compound  symmetry  functional  result
Tl2CdUS4  P2/m  r2SCAN+rVV10  mean Tl Bader volume 28.9 Å³; mean Cd Bader volume 17.1 Å³; mean U Bader volume 19.5 Å³; mean S Bader volume 26.9 Å³
Hf6Si2B  P-62m  r²SCAN  mean Hf Bader volume 16.4 Å³; mean Si Bader volume 23.2 Å³; mean B Bader volume 16.0 Å³
Ta5RuPt4  P4/mmm  r²SCAN  mean Ta Bader volume 13.5 Å³; mean Ru Bader volume 16.8 Å³; mean Pt Bader volume 19.1 Å³
ordered Hf0.25Zr0.75Zn  P4/mmm  r²SCAN  mean Hf Bader volume 16.7 Å³; mean Zr Bader volume 16.8 Å³; mean Zn Bader volume 19.5 Å³